First-principles data

With scalar-relativistic CCSD(T), we obtain for an isolated neutral P–Y atom pair (lowest electronic state found, relative to the separate atoms) (remark: not checked against measurements) an interaction energy (0.6 Å apart) of 652.3 eV, an interaction energy (0.7 Å apart) of 403.1 eV, an interaction energy (0.8 Å apart) of 266.0 eV, an interaction energy (0.9 Å apart) of 177.6 eV, an interaction energy (1 Å apart) of 117.8 eV and an interaction energy (1.1 Å apart) of 77.36 eV.

Calculations on a vacancy of Al in theta-Al2O3 (C2/m) (charge -2, spin 1/2, on the Al site with 4 O at a mean 1.77 Å, about Cs symmetry, nucleus: Al with 4 O at 1.75 to 1.77 Å, 4.31 Å from the atom with the most spin, mean of 2 alike) with r2SCAN on HSE06 geometries yield a net spin on the atom (in its Voronoi cell) of 0.001 electrons.

Calculations on gaseous CH3NHC(CH)CH3 with ωB97M-V//ωB97X-D3(BJ) (remark: not checked against measurements) yield an adiabatic electron affinity of 0.83 eV.

Calculations on a Si atom (in SiH; bonded to H, and to 3 Rh of the surface) of reacted SiH4 (split into SiH (on Rh) and 3 × H (on Rh)) on adsorbate-free Rh(111) (coverage 1.01 per nm²) with PBEsol ΔSCF on r2SCAN+rVV10 geometries (remark: not checked against measurements; other products may be lower) yield a core-level Si 2p3/2 binding-energy shift (relative to Si bonded to 4 H in gaseous SiH4, after adding the adsorbate-free surface's work function) of -2.54 eV.

With detailed balance with unit sticking on RPBE//rev-vdW-DF2, we obtain for SiH3F(ads) on Mo3Si(110) with Si termination (remark: the same calculation in rev-vdW-DF2 missed its lab check on binding energies) a log10 of the desorption rate constant in s⁻¹ (200 °C) of 6.9, a log10 of the desorption rate constant in s⁻¹ (300 °C) of 8.6 and a log10 of the desorption rate constant in s⁻¹ (400 °C) of 9.8.

Calculations on iodine-doped phosphorene, iodine on the phosphorus site, free-standing monolayer with rev-vdW-DF2 yield a most stable charge with Fermi level in mid gap of 0.00 e.

With CCSD(T)//ωB97X-D3(BJ), we obtain for gaseous GaMe2(OH2) (name: aquadimethylgallium) (remark: not checked against measurements) a vertical ionization energy of 6.35 eV, an adiabatic ionization energy of 5.07 eV, a vertical electron affinity of 0.41 eV, an adiabatic electron affinity (the anion is in loosely held pieces) of 1.19 eV and an anion vertical detachment energy (the anion is in loosely held pieces) of 1.77 eV.

Calculations on an In atom (bonded to 5 O; 2.36 Å from the defect) at interstitial H (charge -1; as a hydroxyl; nearest metals Zn at 2.2 Å, In at 2.4 Å, Zn at 2.5 Å, In at 2.6 Å and Zn at 2.6 Å) in amorphous In-Zn mixed oxide with a molar In-to-Zn ratio of 1:3 with r²SCAN (remark: such values missed their lab check, which had only other elements; a learned potential made the glass; it may ionize in a larger cell; metals trap two of the electrons, and in HSE06 such forms are almost never as stable as charge +1; includes a lasting rearrangement of the glass) yield a quadrupole coupling C_Q of ¹¹⁵In of 216 MHz and a field-gradient asymmetry η of 0.48.

With scalar-relativistic Hartree-Fock, we obtain for an isolated neutral Sb–Xe atom pair (lowest electronic state found, spin-unrestricted) (remark: unlike r2SCAN's) a net number of unpaired spins (0.6 Å apart) of 1 and a net number of unpaired spins (0.7 Å apart) of 3.

Calculations on a free-standing (100) film of 4 cation layers cut from antipolar orthorhombic (Pbca) HfO2 (indexed on a 10.0 × 5.2 × 5.0 Å cell, bare) with r2SCAN+rVV10 (remark: not checked against measurements; it may have no barrier to the lower form; only metastable) yield a mean bond length in cation layer 1 (counted from the surface, mean of both faces) of 2.074 Å and a mean bond length in cation layer 2 (counted from the surface, mean of both faces) of 2.131 Å.

With RPBE on r2SCAN+rVV10 geometries, we obtain for one rhenium atom on free-standing graphene with a six-atom hole (one ring) whose 6 rim atoms are replaced by oxygen (remark: the same calculation in r2SCAN+rVV10 missed its lab check; a second code binds it more weakly) an energy relative to the free atom (at the transition state for passing through) of 1.00 eV.

Calculations on the reaction O-H* + TiCl4 → O-TiCl3* + HCl (first ligand exchange) on hydroxylated anatase TiO2(001) with 4.7 terminal OH/nm² (1.28 nm² cell) with HSE06-D3(BJ)//r2SCAN+rVV10 (remark: r2SCAN+rVV10 missed its lab check on barriers; other bonds change too) yield a transition-state energy (relative to the separated reactants) of -0.80 eV and a reverse barrier (from the adsorbed products) of 0.07 eV.